DFT results

Task: estimate the PBE result for V substituting for W in WReO6 [P4/mmm] (1 in 4) (remark: doubtful).
Answer: DOS within ~0.4 eV of EF 0.157 states/eV per atom

Task: estimate the PBE result for ordered W0.5Mo0.5Si2 [No. 12].
Answer: DOS within ~0.4 eV of EF 0.118 states/eV per atom

Q: What does PBE give for Ti-site Mo in ordered Zr0.5Ti0.5N [No. 166] (sublattice concentration 1/7)?
A: The DOS within ~0.4 eV of EF is 0.416 states/eV per atom.

Task: estimate the LDA result for PbTl [No. 166].
Answer: DOS within ~0.4 eV of EF 0.447 states/eV per atom

Task: estimate the PBEsol result for C-site B (site 3 of 3) in Hf6C5 [No. 12] (sublattice concentration 1/15).
Answer: DOS within ~0.4 eV of EF 0.233 states/eV per atom

Task: estimate the LDA result for a neutral Ti antisite on the Hf site in HfW2TiSi4 [No. 25] (32-atom supercell).
Answer: DOS within ~0.4 eV of EF 0.505 states/eV per atom

Q: What does LAK give for NbZr3HfN5 [No. 8]?
A: The DOS within ~0.4 eV of EF is 0.317 states/eV per atom.

Task: estimate the PBEsol result for Sn7Zr10 [No. 162].
Answer: DOS within ~0.4 eV of EF 0.659 states/eV per atom

Q: What does PBE give for PdAuPb8 [C222] (remark: doubtful: the average over energy may be far from the value at the Fermi level itself, and can even change the other way)?
A: The DOS within ~0.4 eV of EF is 0.527 states/eV per atom.

Task: estimate the LDA result for Al2B2PN3 [P-6m2].
Answer: DOS within ~0.4 eV of EF 0.083 states/eV per atom and highest phonon frequency at q = 0 for the cell used in the calculation 904.7 cm⁻¹

Task: estimate the r2SCAN result for a neutral B interstitial in LiHg3 [P63/mmc] (under +1.2% of biaxial strain in the (0001) plane, 24-atom cell).
Answer: DOS within ~0.4 eV of EF 0.290 states/eV per atom

Task: estimate the r2SCAN result for Sn-site In in ordered Sn0.25Si0.25Ge0.5 [No. 160] (sublattice concentration 1/7).
Answer: DOS within ~0.4 eV of EF 0.114 states/eV per atom

Q: What does r2SCAN+rVV10 give for a neutral vacant Si site (site 8 of 8) in ordered Hf0.125Ti0.875Si [No. 6] (32-atom supercell)?
A: The DOS within ~0.4 eV of EF is 0.490 states/eV per atom.

Q: What does PBE give for B-site C in AlMn2B2 MAB phase (sublattice concentration 1/10)?
A: The DOS within ~0.4 eV of EF is 0.602 states/eV per atom, the DOS spin polarization near EF is 30.09 %, the net spin magnetic moment per cell is 5.208 Bohr magnetons and the largest local spin magnetic moment μ_spin is 0.602 Bohr magnetons.

Task: estimate the PBEsol result for Sr2N [No. 166].
Answer: DOS within ~0.4 eV of EF 0.335 states/eV per atom

Q: What does PBE give for a neutral vacant Pt site in L12 Pt3Y [No. 221] (32-atom supercell)?
A: The DOS within ~0.4 eV of EF is 0.562 states/eV per atom.

Q: What does GFN1-xTB (tight binding) give for the neutral Ge self-interstitial in ordered Si0.5Ge0.5 [No. 45] (32-atom supercell)?
A: The DOS within ~0.4 eV of EF is 0.246 states/eV per atom.

Q: What does LDA give for TaNbCP [P-6m2]?
A: The DOS within ~0.4 eV of EF is 0.469 states/eV per atom.

Task: estimate the LDA result for Ga substituting for Ge (site 5 of 9) in SnGe9 [Cm] (1 in 27) (remark: doubtful).
Answer: DOS within ~0.4 eV of EF 0.116 states/eV per atom

Q: What does r2SCAN give for NiCoPt2Ir4Si8 [No. 8]?
A: The DOS within ~0.4 eV of EF is 0.188 states/eV per atom.

Q: What does r2SCAN give for In-site Cd (12-fold site) in In5RhLa [No. 123] (sublattice concentration 1/20)?
A: The DOS within ~0.4 eV of EF is 0.332 states/eV per atom.

Q: What does TPSS give for C15 Co2Ti?
A: The DOS within ~0.4 eV of EF is 1.400 states/eV per atom.

Q: What does PBEsol give for Pt-site Sb in PtSeTe [No. 156] (11.1% Sb-doped)?
A: The DOS within ~0.4 eV of EF is 0.349 states/eV per atom.

Task: estimate the PBEsol result for a neutral Pt vacancy in fluorite-type PtAl2 [Fm-3m] (24-atom cell).
Answer: DOS within ~0.4 eV of EF 0.395 states/eV per atom

Task: estimate the r2SCAN+SOC result for a neutral vacant N site in WVN2 [No. 44] (32-atom supercell).
Answer: DOS within ~0.4 eV of EF 0.408 states/eV per atom

Task: estimate the PBE result for a neutral vacant C site in Ge5Si2C [No. 156] (32-atom supercell).
Answer: DOS within ~0.4 eV of EF 0.184 states/eV per atom

Task: estimate the PBE result for TaSiC2 [R3m].
Answer: DOS within ~0.4 eV of EF 0.336 states/eV per atom

Q: What does PBEsol give for a neutral Zr vacancy in ZrNi2 [Fd-3m] (24-atom cell)?
A: The DOS within ~0.4 eV of EF is 0.917 states/eV per atom.

Task: estimate the PBE result for ordered Hf0.6Zr0.4N [No. 166].
Answer: DOS within ~0.4 eV of EF 0.327 states/eV per atom

Task: estimate the SCAN result for O-site F (site 2 of 2) in hollandite-type Ir4KO8 [No. 87] (12.5% F-doped).
Answer: DOS within ~0.4 eV of EF 0.418 states/eV per atom

Task: estimate the PBE result for P-site Cl in TiHfSbP [No. 186] (sublattice concentration 1/8).
Answer: DOS within ~0.4 eV of EF 0.380 states/eV per atom

Task: estimate the SCAN result for Pb substituting for In in LaPtIn [P-62m] (11.1% Pb).
Answer: DOS within ~0.4 eV of EF 0.584 states/eV per atom